First-principles data

| Compound | Method | Remark | Segregation energy, E_seg, with respect to the most stable bulk site in Rh (negative for attraction) [eV] |
|---|---|---|---|
| Ta migration along the fcc Rh Σ11 (113)[1-10] symmetric tilt GB | GGA-PBEsol | the same calculation in r2SCAN missed its lab check | -0.05 |